With r²SCAN+rVV10, we obtain for a freestanding anatase-phase (I41/amd) TiO₂ nanosheet with (101) faces and 4 cation layers (2 by 1 cell, each surface having taken up 1 NH₃ for every 39 Å²) a binding energy per adsorbed NH₃ relative to the pristine film (negative for favorable binding) of -1.200 eV.
Calculations on gaseous B(PH3) (name: (phosphine)boron) with ωB97M-V//ωB97X-D3(BJ) (remark: a ground state's spin is unsure) yield a ΔE_elec (quartet − doublet) of 0.43 eV.